First-principles data

With r²SCAN+rVV10, we obtain for Cs3NaNb4O12 in Im-3m an electron effective mass of 0.42 electron masses.
Calculations on PtGeS in Pca21 with DFT (LDA) yield an electron effective mass of 0.22 electron masses.